Calculations on Al2MnU in Cmcm with r2SCAN yield a bare plasma frequency ωpl of 2.49 eV, a vF,rms of 2.13 ×10⁵ m/s, a λ × ρ0 of 21.0 ×10⁻¹⁶ Ω m², a plasma frequency along the direction where it is lowest of 2.03 eV, a maximum plasma energy ħω_p of 2.77 eV and a resistivity × MFP along the best axis of 17.9 ×10⁻¹⁶ Ω m².
Calculations on In3Y2Ge in Pmm2 with r2SCAN yield a bare plasma frequency ωpl of 3.94 eV, a vF,rms of 6.13 ×10⁵ m/s, a λ × ρ0 of 20.5 ×10⁻¹⁶ Ω m², a plasma frequency along the direction where it is lowest of 3.77 eV, a maximum plasma energy ħω_p of 4.17 eV and a resistivity × MFP along the best axis of 18.4 ×10⁻¹⁶ Ω m².
With r2SCAN, we obtain for InPd3 in Pmmn a bare plasma frequency ωpl of 5.42 eV, a vF,rms of 7.23 ×10⁵ m/s, a λ × ρ0 of 12.6 ×10⁻¹⁶ Ω m², a plasma frequency along the direction where it is lowest of 5.31 eV, a maximum plasma energy ħω_p of 5.52 eV and a resistivity × MFP along the best axis of 12.2 ×10⁻¹⁶ Ω m².
Calculations on Al5Rh2Hf in I4/mmm with r2SCAN yield a bare plasma frequency ωpl of 3.59 eV, a vF,rms of 3.83 ×10⁵ m/s, a λ × ρ0 of 16.7 ×10⁻¹⁶ Ω m², a plasma frequency along the direction where it is lowest of 2.64 eV, a maximum plasma energy ħω_p of 3.98 eV and a resistivity × MFP along the best axis of 14.0 ×10⁻¹⁶ Ω m².
Calculations on La3Zn2Si2 in Immm with r2SCAN yield a bare plasma frequency ωpl of 1.89 eV, a vF,rms of 3.08 ×10⁵ m/s, a λ × ρ0 of 46.2 ×10⁻¹⁶ Ω m², a plasma frequency along the direction where it is lowest of 0.82 eV, a maximum plasma energy ħω_p of 2.89 eV and a resistivity × MFP along the best axis of 20.7 ×10⁻¹⁶ Ω m².
With r2SCAN, we obtain for ZnRuNiHf in Pmmm a bare plasma frequency ωpl of 3.00 eV, a vF,rms of 5.25 ×10⁵ m/s, a λ × ρ0 of 30.4 ×10⁻¹⁶ Ω m², a plasma frequency along the direction where it is lowest of 2.71 eV, a maximum plasma energy ħω_p of 3.38 eV and a resistivity × MFP along the best axis of 22.7 ×10⁻¹⁶ Ω m².
With r2SCAN, we obtain for Cu5Au6Si in Immm a bare plasma frequency ωpl of 6.76 eV, a vF,rms of 9.53 ×10⁵ m/s, a λ × ρ0 of 10.6 ×10⁻¹⁶ Ω m², a plasma frequency along the direction where it is lowest of 6.29 eV, a maximum plasma energy ħω_p of 7.02 eV and a resistivity × MFP along the best axis of 9.85 ×10⁻¹⁶ Ω m².
Calculations on Fe4V3Ti in P4/mmm with r2SCAN yield a bare plasma frequency ωpl of 4.48 eV, a vF,rms of 3.58 ×10⁵ m/s, a λ × ρ0 of 9.50 ×10⁻¹⁶ Ω m², a plasma frequency along the direction where it is lowest of 4.03 eV, a maximum plasma energy ħω_p of 4.69 eV and a resistivity × MFP along the best axis of 8.80 ×10⁻¹⁶ Ω m².
With r2SCAN+U, we obtain for titanium(II) oxide (TiO) in Cm a bare plasma frequency ωpl of 1.88 eV, a vF,rms of 3.82 ×10⁵ m/s, a λ × ρ0 of 54.9 ×10⁻¹⁶ Ω m², a plasma frequency along the direction where it is lowest of 0.69 eV, a maximum plasma energy ħω_p of 2.93 eV and a resistivity × MFP along the best axis of 23.4 ×10⁻¹⁶ Ω m².
Calculations on CuPt5Pd2 in I4/mmm with r2SCAN yield a bare plasma frequency ωpl of 5.45 eV, a vF,rms of 4.07 ×10⁵ m/s, a λ × ρ0 of 7.84 ×10⁻¹⁶ Ω m², a plasma frequency along the direction where it is lowest of 4.85 eV, a maximum plasma energy ħω_p of 5.73 eV and a resistivity × MFP along the best axis of 7.11 ×10⁻¹⁶ Ω m².
Calculations on perovskite PdLaO3 with r2SCAN yield a bare plasma frequency ωpl of 3.32 eV, a vF,rms of 4.12 ×10⁵ m/s, a λ × ρ0 of 19.3 ×10⁻¹⁶ Ω m², a plasma frequency along the direction where it is lowest of 1.94 eV, a maximum plasma energy ħω_p of 3.92 eV and a resistivity × MFP along the best axis of 14.0 ×10⁻¹⁶ Ω m².
Calculations on Nb3RhTe6 in P6_322 with r2SCAN yield a bare plasma frequency ωpl of 1.10 eV, a vF,rms of 1.31 ×10⁵ m/s, a λ × ρ0 of 60.5 ×10⁻¹⁶ Ω m², a plasma frequency along the direction where it is lowest of 1.01 eV, a maximum plasma energy ħω_p of 1.26 eV and a resistivity × MFP along the best axis of 52.0 ×10⁻¹⁶ Ω m².
With r2SCAN, we obtain for Ca3Cu2Zn2Si4 in Immm a bare plasma frequency ωpl of 4.08 eV, a vF,rms of 5.76 ×10⁵ m/s, a λ × ρ0 of 17.9 ×10⁻¹⁶ Ω m², a plasma frequency along the direction where it is lowest of 3.11 eV, a maximum plasma energy ħω_p of 4.57 eV and a resistivity × MFP along the best axis of 14.3 ×10⁻¹⁶ Ω m².
Calculations on ZnPd14V in P4/mmm with r2SCAN yield a bare plasma frequency ωpl of 4.01 eV, a vF,rms of 2.95 ×10⁵ m/s, a λ × ρ0 of 11.2 ×10⁻¹⁶ Ω m², a plasma frequency along the direction where it is lowest of 3.57 eV, a maximum plasma energy ħω_p of 4.21 eV and a resistivity × MFP along the best axis of 10.2 ×10⁻¹⁶ Ω m².
With r2SCAN, we obtain for CaNi3Al2 in P6/mmm a bare plasma frequency ωpl of 4.99 eV, a vF,rms of 7.00 ×10⁵ m/s, a λ × ρ0 of 14.8 ×10⁻¹⁶ Ω m², a plasma frequency along the direction where it is lowest of 2.71 eV, a maximum plasma energy ħω_p of 7.74 eV and a resistivity × MFP along the best axis of 6.66 ×10⁻¹⁶ Ω m².
With r2SCAN, we obtain for AlGaZnSc in Pmmm a bare plasma frequency ωpl of 5.71 eV, a vF,rms of 8.64 ×10⁵ m/s, a λ × ρ0 of 13.7 ×10⁻¹⁶ Ω m², a plasma frequency along the direction where it is lowest of 5.61 eV, a maximum plasma energy ħω_p of 5.85 eV and a resistivity × MFP along the best axis of 12.9 ×10⁻¹⁶ Ω m².
With r2SCAN, we obtain for isoferroplatinum (Pt3Fe) a bare plasma frequency ωpl of 4.21 eV, a vF,rms of 3.70 ×10⁵ m/s and a λ × ρ0 of 11.0 ×10⁻¹⁶ Ω m².
With r2SCAN, we obtain for Zn3Au5 in P4/mmm a bare plasma frequency ωpl of 7.78 eV, a vF,rms of 12.6 ×10⁵ m/s, a λ × ρ0 of 10.6 ×10⁻¹⁶ Ω m², a plasma frequency along the direction where it is lowest of 6.69 eV, a maximum plasma energy ħω_p of 8.27 eV and a resistivity × MFP along the best axis of 9.42 ×10⁻¹⁶ Ω m².
Calculations on GaMnSc in Imma with r2SCAN yield a bare plasma frequency ωpl of 3.74 eV, a vF,rms of 3.73 ×10⁵ m/s, a λ × ρ0 of 14.4 ×10⁻¹⁶ Ω m², a plasma frequency along the direction where it is lowest of 3.51 eV, a maximum plasma energy ħω_p of 4.02 eV and a resistivity × MFP along the best axis of 13.6 ×10⁻¹⁶ Ω m².
Calculations on CaYPd4Ge2 in P-6m2 with r2SCAN yield a bare plasma frequency ωpl of 5.54 eV, a vF,rms of 6.72 ×10⁵ m/s, a λ × ρ0 of 11.3 ×10⁻¹⁶ Ω m², a plasma frequency along the direction where it is lowest of 4.21 eV, a maximum plasma energy ħω_p of 6.10 eV and a resistivity × MFP along the best axis of 9.44 ×10⁻¹⁶ Ω m².
Calculations on Au3Ba6N2 in I4/mmm with r2SCAN yield a bare plasma frequency ωpl of 2.18 eV, a vF,rms of 3.23 ×10⁵ m/s, a λ × ρ0 of 37.0 ×10⁻¹⁶ Ω m², a plasma frequency along the direction where it is lowest of 1.69 eV, a maximum plasma energy ħω_p of 2.39 eV and a resistivity × MFP along the best axis of 31.3 ×10⁻¹⁶ Ω m².
With r2SCAN, we obtain for RuNi2ScB in P4/mmm a bare plasma frequency ωpl of 1.51 eV, a vF,rms of 3.06 ×10⁵ m/s, a λ × ρ0 of 78.4 ×10⁻¹⁶ Ω m², a plasma frequency along the direction where it is lowest of 1.34 eV, a maximum plasma energy ħω_p of 1.81 eV and a resistivity × MFP along the best axis of 61.9 ×10⁻¹⁶ Ω m².
With r2SCAN, we obtain for In2RhMg in Cmcm a bare plasma frequency ωpl of 4.81 eV, a vF,rms of 6.95 ×10⁵ m/s, a λ × ρ0 of 15.6 ×10⁻¹⁶ Ω m², a plasma frequency along the direction where it is lowest of 3.44 eV, a maximum plasma energy ħω_p of 5.62 eV and a resistivity × MFP along the best axis of 11.7 ×10⁻¹⁶ Ω m².
Calculations on Pt5ZrMg2 in I4/mmm with r2SCAN yield a bare plasma frequency ωpl of 4.22 eV, a vF,rms of 5.78 ×10⁵ m/s, a λ × ρ0 of 16.9 ×10⁻¹⁶ Ω m², a plasma frequency along the direction where it is lowest of 4.05 eV, a maximum plasma energy ħω_p of 4.31 eV and a resistivity × MFP along the best axis of 16.1 ×10⁻¹⁶ Ω m².